Calculated properties

Crystal, Symmetry, Method, CBM effective mass [m₀]
MgSr2O2Cl2, No. 139, r2SCAN, 0.53
C16H30N2O4, No. 5, r2SCAN+rVV10, 1.50
MnCa2N3, No. 64, r2SCAN, 1.60
InErRb2I6, No. 148, r2SCAN+rVV10, 0.76
C2H8Br3CdN, No. 14, r2SCAN+rVV10, 0.74
FeMn2Li3O6, No. 12, r2SCAN+U, 3.20
FeGe2O4, No. 74, r2SCAN+U, 1.10
Cs2SrHgCl6, Fm-3m, r2SCAN+rVV10, 0.50